Computed values

Calculations on an Al-vacancy defect near the interface of pseudomorphically strained Al0.5Ga0.5N on GaN(0001) (interface 2: N-polar GaN(000-1) in contact with Al0.5Ga0.5N, site 1.0 Å into Al0.5Ga0.5N with 4 N neighbours) with HSE06 (remark: one site in one model; the defect moves or rebonds away from this site) yield a net spin magnetic moment in charge state +3 of 0.00 μB and a minimum N–N distance across the vacancy (q = +3) of 1.26 Å.
With HSE06, we obtain for Sn on Si's site near the interface of pseudomorphic Si0.75Ge0.25 on Si(001) (Si side of interface 1, 2.0 Å in, site bound to 4 Si) (remark: one site in one model) a net spin magnetic moment in charge state 0 of 0.00 μB, a nearest-neighbor distance of the Sn atom, to Si, charge state 0 of 2.531 Å and an intrinsic atomic orbital charge, Sn atom, q = 0 of 0.14 e.
With HSE06, we obtain for interstitial H near the interface of SiO2 on Si0.75Ge0.25(110) strained to Si (9.5 Å into the Si0.75Ge0.25 from interface 2, bonded to 2 Si at charge +1, bonded to 1 Si at charge -1) (remark: one site in one model) a net spin magnetic moment in charge state 0 of 1 μB, a nearest-neighbor distance of the H atom, to Si, charge state 0 of 1.615 Å, an intrinsic atomic orbital charge, H atom, q = 0 of -0.11 e and a maximum on-site spin moment from Hirshfeld partitioning, on Si, charge state 0 of 0.22 μB.
Calculations on H_i near the Al2O3/GaAs(001) interface with As termination (8.8 Å into the GaAs from interface 1, the upper As-terminated (001) face of GaAs against Al2O3, bonded to 1 As + 1 Ga at charge +1, bonded to 1 Ga at charge -1) with HSE06 (remark: one site in one model) yield a net spin magnetic moment in charge state 0 of 1 μB, a nearest-neighbor distance of the H atom, to Ga, charge state 0 of 1.671 Å, an intrinsic atomic orbital charge, H atom, q = 0 of -0.07 e and a maximum on-site spin moment from Hirshfeld partitioning, on As, charge state 0 of 0.33 μB.
Calculations on an adatom of Ni on free-standing monolayer WSe2 (2H) under 4% biaxial tension with HSE06 (remark: the same atoms are lower as another defect; such sites, shapes and spins missed their lab check) yield a total spin moment, charge state +1 of 1 μB, a nearest-neighbour Ni–Se distance in charge state +1 of 2.36 Å, a Δz of Ni above the outermost atomic plane (q = +1) of 1.17 Å, a Ni Bader charge, charge state +1 of 0.51 e, a total spin moment, charge state 0 of 0.0 μB and a nearest-neighbour Ni–Se distance in charge state 0 of 2.25 Å.
With HSE06+D3(BJ), we obtain for (V_S + H) near the interface of monolayer WS2 with an overlying amorphous HfO2 film (defect depth 1.5 Å from interface 1, host monolayer WS2) (remark: one site in one model) a net spin magnetic moment in charge state -3 of 0.00 μB, a nearest-neighbor distance of the H atom, to W, charge state -3 of 1.858 Å and an intrinsic atomic orbital charge, H atom, q = -3 of -0.15 e.
Calculations on a single H atom on free-standing single-layer 1H-MoS2 with a monovacancy in the upper S plane (from-above landing site) with HSE06-D3(BJ) on r2SCAN+rVV10 geometries yield a net magnetic moment of 1 μB and a calculated electronic bandgap at the Gamma point (periodic sheet, 80 atoms) of 0.99 eV.
Calculations on a regular Si atom (as a self-trapping site) near the interface of SiO2 on the polar faces of 4H-SiC (model 3) (Si-face (0001) 4H-SiC/a-SiO2 interface 1, site 2.6 Å into the SiO2, bonded to 4 O) with HSE06 (remark: one site in one model) yield a net spin magnetic moment in charge state 0 of 0.00 μB.
With HSE06, we obtain for H interstitial defect in the vicinity of the orthorhombic HfO2(100)/a-SiO2 interface (amorphous SiO2 layer, 0.9 Å away from interface 1, bonded to 1 oxygen when the charge is +1 and to 1 silicon when it is -1) (remark: one site in one model) a net spin magnetic moment in charge state +1 of 0.00 μB, a nearest-neighbor distance of the H atom, to O, charge state +1 of 0.966 Å and an intrinsic atomic orbital charge, H atom, q = +1 of 0.42 e.
With HSE06, we obtain for V_N defect in the interface region of Si3N4 on GaN(1-100) (1.6 Å into the GaN from interface 2, site bonded to 4 Ga) (remark: one site in one model; a charge may be bound only by the small cell) a net spin magnetic moment in charge state -3 of 0.00 μB and a minimum Ga–Ga distance across the vacancy (q = -3) of 2.35 Å.
With HSE06, we obtain for a near-interface V_O in the nitrided-SiO2-on-Si(110) system (at a depth of 3.4 Å in amorphous SiO2 from interface 1, 2-fold coordinated by Si) (remark: one site in one model) a net spin magnetic moment in charge state +2 of 0.00 μB and a minimum Si–Si distance across the vacancy (q = +2) of 4.20 Å.
Calculations on a Si dangling bond (backed by three Si, a model of the Pb1 centre) with added Br near the interface of Si(001)/Si4O5N2 interface (at a depth of 1.1 Å in the Si from interface 2) with HSE06 (remark: one site in one model) yield a net spin magnetic moment in charge state 0 of 0.00 μB, a nearest-neighbor distance of the Br atom, to Si, charge state 0 of 2.223 Å and an intrinsic atomic orbital charge, Br atom, q = 0 of -0.13 e.
With HSE06, we obtain for interstitial F atom in the vicinity of the a-Al2O3/a-InGaZn4O7 interface (located 0.3 Å inside the amorphous Al2O3 layer from interface 1, coordinated by 2 Al at charge +3 and by 1 Al + 1 Zn at charge -1) (remark: one site in one model; the defect moves or rebonds away from this site; its depth differs with its charge) a net spin magnetic moment in charge state +3 of 0.00 μB, a nearest-neighbor distance of the F atom, to Al, charge state +3 of 1.783 Å and an intrinsic atomic orbital charge, F atom, q = +3 of -0.51 e.
Calculations on an N vacancy near the interface of SiO2 on the polar faces of Al0.25Ga0.75N (3.9 Å into the Al0.25Ga0.75N from interface 1, the metal face, (0001), of Al0.25Ga0.75N against SiO2, at a site bonded to 2 Al + 2 Ga) with HSE06 (remark: one site in one model) yield a net spin magnetic moment in charge state +2 of 1 μB, a shortest distance between neighbouring atoms across the vacancy, Al-Ga, charge state +2 of 3.49 Å and a maximum on-site spin moment from Hirshfeld partitioning, on Ga, charge state +2 of 0.17 μB.
With HSE06+D3(BJ), we obtain for a near-interfacial O_i defect in the a-Al2O3/single-layer MoS2 heterostructure (d = 2.1 Å from interface 1 (a-Al2O3 side), Al_1O_1 neighbour shell at q = +2, Al_2H_1 at q = -2) (remark: one site in one model; the defect moves or rebonds away from this site) a net spin magnetic moment in charge state -2 of 0.00 μB, a nearest-neighbor distance of the O atom, to H, charge state -2 of 0.971 Å and an intrinsic atomic orbital charge, O atom, q = -2 of -0.83 e.
With HSE06, we obtain for N replacing O near the interface of an amorphous HfO2 layer on amorphous InGa3Zn2O8 (d = 0.1 Å from interface 1 into a-InGa3Zn2O8, first shell 2 Hf / 1 In) (remark: one site in one model) a net spin magnetic moment in charge state +3 of 2 μB, a nearest-neighbor distance of the N atom, to O, charge state +3 of 1.229 Å, an intrinsic atomic orbital charge, N atom, q = +3 of -0.16 e and a maximum on-site spin moment from Hirshfeld partitioning, on N, charge state +3 of 1.01 μB.